Computed values

A Ga atom (bonded to 5 O at 1.84 to 2.08 Å) in InGaZnO4 (amorphous, low density, 4.75 g/cm³) (defect-free, quenched sample 7) was studied in r²SCAN with semicore states (remark: such values missed their lab check; a learned potential made the glass), where its ⁷¹Ga NMR quadrupolar coupling parameter C_Q equals 15.2 MHz.